Simulation summary

Q: What does r2SCAN give for orthorhombic La3Ag9Au2 [No. 71]?
A: The n(Au 5d) per atom summed over filled states is 9.7 and the DOS-weighted average of E − EF over occupied Au 5d states is -4.57 eV.

Q: What does r2SCAN give for tetragonal VMnRuGa [No. 99]?
A: The average Bader volume of V is 10.5 Å^3, the average Bader volume of Mn is 12.9 Å^3, the average Bader volume of Ru is 17.8 Å^3 and the average Bader volume of Ga is 13.2 Å^3.

Task: estimate the r2SCAN shifted to the HSE06 gap result for KSmPdO3 [C2/m].
Answer: n at 589 nm along the indicatrix axis 3° from the crystallographic c axis 2.02, refractive index at 589 nm nearly normal to the bc plane 2.28 and nb(589 nm) 2.41

Task: estimate the r2SCAN result for PuPdPt2 [P4/mmm].
Answer: bare plasma frequency ωpl 1.91 eV, Fermi velocity vF (rms) 2.19 ×10⁵ m/s, ρ·λ 40.5 ×10⁻¹⁶ Ω m², smallest principal plasma frequency 1.82 eV, largest principal plasma frequency 1.96 eV and ρ0λ along the best axis 40.5 ×10⁻¹⁶ Ω m²